First-principles data

Q: What does HSE06 on r2SCAN+rVV10 geometries give for monoclinic (P21/c) ZrO2 with Ga on 6.25% of the cation sites and compensating vacancies on 1.56% of the O sites (clamped to the polar phase's (001) plane at +3% biaxial strain, in its own lowest orientation, one quasi-random Zr30Ga2O63 cell) (remark: not checked against measurements; the polar phase is strongly distorted)?
A: The HOMO energy relative to the polar Pca2_1 film, anion-aligned is 0.00 eV and the CBM relative to the polar Pca21 film's CBM, anion-aligned is 0.26 eV.